Calculated properties

| Crystal | Space group | Method | Remark | Result |
|---|---|---|---|---|
| KGd2CuMo4O16 | C2/c | DFT-r2SCAN | the magnetic order is undecided | maximum atomic magnetic moment μ_max 6.87 μB; volume magnetization μ0M 0.00 T; energy gain of the FM state over the most stable alternative spin configuration 0.0 meV per magnetic atom |
| CsScCl3 | P63/mmc | DFT-HSE06 | - | theoretical bandgap 0.9 eV |
| tetragonal CaSi2 | - | DFT-PBE | - | magnetization M 0.0 μB per atom |
| Na2MgMnO4 | P2/m | r2SCAN+U | - | maximum atomic magnetic moment μ_max 2.68 μB; volume magnetization μ0M 0.00 T; energy gain of the FM state over the most stable alternative spin configuration -2 meV per magnetic atom |